DFT (PBEsol) run on hexagonal KPZn (P6₃/mmc), (11-20) surface, t_film = 6.1 Å finished: surface energy = 0.6 J/m^2
PET-MAD-S 1.6 (machine-learned potential) run on trigonal CdPb₂STe₂ (P-3m1), (11-20) surface, t_film = 4.3 Å finished: surface energy = 0.1 J/m^2
r2SCAN+SOC run on orthorhombic Cu₅PdY₆ (Cmmm), (010) surface, t_film = 7.3 Å (remark: doubtful: it includes the strain energy of another functional's geometry) finished: surface energy = 1.2 J/m^2
HSE06 hybrid DFT run on orthorhombic La₂NiS (Cmcm), (001) surface, t_film = 8.2 Å (remark: doubtful: it includes the strain energy of another functional's geometry) finished: surface energy = 1.0 J/m^2